Simulation summary

| Crystal | Space group | System | Functional | Result |
|---|---|---|---|---|
| Mo2SSe3 | - | 2D form, +2% uniaxial strain in its plane, at right angles to a shortest lattice vector, other dimensions held | HSEsol | calculated smallest direct gap 2.019 eV |
| Sc3AlB | Pm-3m | at 6 GPa | DFT-r2SCAN | volume 18.9 Å³/atom |
| AgHg2N | P4/mmm | - | revPBE | density of states at the Fermi level 0.364 states/eV per atom; mean Fermi velocity 6.667 10⁵ m/s |
| Bi4TeSe3 | R-3m | +2% biaxial strain in the (0001) plane, other dimensions held | DFT-PBEsol | calculated band gap 0.00 eV |
| Si2TiZr | Pmn21 | +1% biaxial strain in the (001) plane | DFT-PBEsol | volume 16.2 Å³/atom |
| HfO8TiZr2 | P-42m | +1.5% uniaxial strain along [001] | GW (G0W0 from PBE) | calculated smallest direct gap 5.210 eV |
| AsP | - | sheet, +1.5% biaxial strain in its plane | HSE06@PBE | calculated smallest direct gap 1.529 eV |
| 2H-SSeW | - | -2% biaxial strain in the (0001) plane | PBE+D3(BJ) | lattice constant a 3.151 Å; lattice constant c 12.53 Å; density 9.094 g/cm³; mean distance to the nearest neighbour 2.440 Å; shortest distance from S to its first shell of neighbours 2.399 Å; longest distance from S to its first shell of neighbours 2.399 Å |